Calculated properties

## Nb3Se5 in P1, Cl substituting for Se (site 4 of 10), 1 in 30
r2SCAN results
calculated energy separation between the highest filled and lowest empty states: 0.000 eV

## ZrNa2F6 in P-31m, No. 162, neutral V_Na, relative to the pure elements, supercell of 27 atoms
GAM results
remark: doubtful: it includes the strain energy of another functional's geometry
formation energy: 6.6 eV